At the HSE06 level, the Ag-Zn compound Ag<sub>2</sub>Zn (I4/mmm) (biaxial ε<sub>∥</sub> = -1.2%, (100) plane) (remark: without LO-TO splitting) shows a highest optical phonon frequency at Γ of 161 cm⁻¹. At the GGA-PBEsol level, TlVF6 (R-3m) (on the lattice of TlTaF6) (remark: without LO-TO splitting) shows a highest optical phonon frequency at Γ of 643 cm⁻¹.